First-principles data

According to r²SCAN, RbCuZnS2 (Cmme) has an a-axis hole mass m_h,a of 0.68 mₑ, an effective hole mass along the crystallographic c axis of 4.1 mₑ and a hole effective mass along the b axis of 4.3 mₑ.

At the r2SCAN+U level, BaMn2(PO4)2 (R-3) shows an ab-plane hole mass of 5.7 mₑ.

According to r²SCAN, Ba2HIO6 (Cm) has a hole effective mass m_h* at 3° from the (001) normal of 3.4 mₑ, a hole effective mass along the b axis of 3.7 mₑ and an effective hole mass along a direction 3° from the a axis of 22 mₑ.

At the r2SCAN+rVV10 level, Mg5Te4S (I-4m2) shows an ab-plane hole mass of 0.75 mₑ and an effective hole mass along the crystallographic c axis of 3.3 mₑ.

At the r2SCAN+U+rVV10 level, Mg2FeI6 (C2/m) shows an effective hole mass along a direction 7° from the a axis of 1.5 mₑ, a hole effective mass along the b axis of 2.8 mₑ and a hole effective mass m_h* at 7° from the (001) normal of 3.1 mₑ.

At the r²SCAN level, Am2Zr7O16 (R-3) shows an effective hole mass along the crystallographic c axis of 32 mₑ.

According to r²SCAN, Ag2Cu3Cl8 (P-1) has a m_h* (11° from b*) of 0.98 mₑ and an effective hole mass along a direction 10° from the a axis of 2.4 mₑ.

At the r2SCAN+U level, CuMg14NiO16 (P4/mmm) shows an ab-plane hole mass of 29 mₑ and an effective hole mass along the crystallographic c axis of 2.1 mₑ.

At the r2SCAN+rVV10 level, Tl3TaSeS3 (R3m) shows an ab-plane hole mass of 0.71 mₑ and an effective hole mass along the crystallographic c axis of 1.4 mₑ.

According to r²SCAN, AgHg4F10 (C2/m) has a hole effective mass along the b axis of 1.5 mₑ.

At the r²SCAN level, PdTcF6 (R-3) shows an ab-plane hole mass of 9.5 mₑ and an effective hole mass along the crystallographic c axis of 8.4 mₑ.

At the r2SCAN+rVV10 level, C14H14BrNO4 (P21) shows a hole effective mass along the b axis of 42 mₑ.

At the r2SCAN+rVV10 level, Cs2Mg3GeAs4 (C222) shows a hole effective mass along the b axis of 0.73 mₑ, an a-axis hole mass m_h,a of 1.1 mₑ and an effective hole mass along the crystallographic c axis of 2.3 mₑ.

At the r²SCAN level, berthierite (FeSb2S4) shows a hole effective mass along the b axis of 18 mₑ, an effective hole mass along the crystallographic c axis of 19 mₑ and an a-axis hole mass m_h,a of 29 mₑ.

At the r2SCAN+rVV10 level, BaGdCuTe3 (Cmcm) shows an a-axis hole mass m_h,a of 0.29 mₑ, an effective hole mass along the crystallographic c axis of 0.84 mₑ and a hole effective mass along the b axis of 0.87 mₑ.

According to r2SCAN+rVV10, Ag2SnTe2Se (Cmc21) has an effective hole mass along the crystallographic c axis of 0.95 mₑ, a hole effective mass along the b axis of 1.1 mₑ and an a-axis hole mass m_h,a of 1.7 mₑ.

At the r²SCAN level, K3RuO3 (Cmcm) shows an effective hole mass along the crystallographic c axis of 7.5 mₑ and a hole effective mass along the b axis of 34 mₑ.

At the r²SCAN level, Cm(IO3)3 (P21/c) shows an a-axis hole mass m_h,a of 11 mₑ, a hole effective mass along the b axis of 46 mₑ and an out-of-plane hole effective mass (⊥ ab) of 49 mₑ.

At the r²SCAN level, Ca6Mg5Al2Si11O36 (P1) shows an effective mass of holes at 5° to the b-axis of 12 mₑ.

At the r2SCAN+U level, Li5NiSi2O8 (C2) shows a hole effective mass along the b axis of 4.9 mₑ, an effective mass of holes at an angle of 11° to [10−1] of 6.7 mₑ and an effective mass of holes at an angle of 2° to [101] of 33 mₑ.

According to r2SCAN+rVV10, GdAgSe2 (I41md) has an ab-plane hole mass of 0.31 mₑ and an effective hole mass along the crystallographic c axis of 6.6 mₑ.

At the r²SCAN level, Li2PbPuS4 (P2/m) shows a hole effective mass m_h* at 6° from the (001) normal of 0.50 mₑ, a hole effective mass along the b axis of 1.6 mₑ and an effective hole mass along a direction 6° from the a axis of 3.7 mₑ.

According to r²SCAN, NaBi3O4Cl2 (Amm2) has a hole effective mass along the b axis of 1.3 mₑ, an effective hole mass along the crystallographic c axis of 4.5 mₑ and an a-axis hole mass m_h,a of 4.7 mₑ.

At the r2SCAN+rVV10 level, HSCl7 (P-1) shows an effective hole mass along a direction 2° from the a axis of 1.9 mₑ, an effective mass of holes at an angle of 18° to [01−1] of 18 mₑ and an effective mass of holes at an angle of 21° to [011] of 29 mₑ.